When the reaction O-H* + SiH(NMe2)3 → O-SiH(NMe2)2* + HNMe2 (first ligand exchange) on hydroxylated monoclinic HfO2(-111), with 2.3 terminal OH and 2.3 bridging OH per nm² (1.31 nm² cell) is calculated with r2SCAN+rVV10 (remark: not checked against measurements; other bonds change too), the net energy change from isolated reactants to isolated products is -1.18 eV.